DFT results

1. TaNbS4 in Pm: r2SCAN+rVV10 formation energy per atom -1.22 eV per atom
2. Na2PdSe2 in Cmc21: HSE06+D3 formation energy per atom -0.98 eV per atom